formula & space group & case & method & remark & result \\
\hline
SrFeN$_{2}$ & P2$_{1}$/c & - & r²SCAN & - & net magnetization 0.23 Bohr magnetons per atom \\
Heusler Co$_{2}$MnSi & Fm-3m & dilute C atom occupying a Si lattice site & r²SCAN & with a chemical potential of -1.51 eV for the replaced atom & E$_{sol}$ relative to the pure solute element 3.42 eV \\
Ca$_{2}$Ir$_{2}$Ge$_{2}$B & C2/m & - & r²SCAN & - & abs(C$_{Q}$) for Ir 97.2 MHz; highest-frequency Ir NQR line 51.0 MHz \\
a-As$_{18}$Te$_{55}$Se$_{27}$ (at.%) & - & - & r2SCAN with HSE06's shift & - & calculated Tauc-plot optical bandgap 0.817 eV \\
CaAgAu$_{2}$ & Cmcm & - & r²SCAN & - & electric field gradient V$_{zz}$ at Au 8.97 ×10²¹ V/m²; η$_{Q}$(Au) 0.04; abs(C$_{Q}$) for Au 119 MHz; highest-frequency Au NQR line 59.3 MHz \\
ML BiOI on a RuO$_{2}$(110) electrode & - & - & r2SCAN+rVV10 with HSE06 band edges & this method failed a lab check: a barrier's change between two contacts, against spectra & electron barrier height 0.192 eV \\
Y$_{2}$AuGa$_{8}$ & P4/mmm & - & r²SCAN & - & electric field gradient V$_{zz}$ at Au 3.62 ×10²¹ V/m²; η$_{Q}$(Au) 0.00; abs(C$_{Q}$) for Au 47.9 MHz; highest-frequency Au NQR line 23.9 MHz \\
RbCu$_{2}$VS$_{4}$ & Ama2 & Dy atom occupying a Cu lattice site, 4b (0.25 0.4 0.25), allowed μ$_{i}$ giving the lowest defect E$_{form}$ & r2SCAN with HSE06 band edges & further charges may be stable & E$_{f}$(q = 0, E$_{F}$ = E$_{VBM}$) 2.36 eV \\
RbAg2MnCl8 & P-1 & - & r2SCAN+U+rVV10 shifted to the HSE06 gap & - & direct optical absorption coefficient α at λ = 589 nm 3.3 per μm \\
C$_{6}$O$_{3}$N$_{6}$ & P6$_{3}$/m & - & r2SCAN+rVV10 & - & one-dimensional r.m.s. amplitude of vibration of carbon atoms at 0 K 0.064 Å; one-dimensional r.m.s. amplitude of vibration of oxygen atoms at 0 K 0.073 Å; one-dimensional r.m.s. amplitude of vibration of nitrogen atoms at 0 K 0.078 Å \\
Ta$_{2}$NbMoTe$_{8}$ & Imm2 & - & r2SCAN+rVV10 & - & bulk modulus 24.1 GPa \\
BaSm$_{2}$PtO$_{5}$ & P4/mbm & H at an interstitial site, in the growth limit that most favours this defect & r2SCAN with HSE06 band edges & further charges may be stable & E$_{f}$(q = +1, E$_{F}$ = E$_{VBM}$) -0.64 eV \\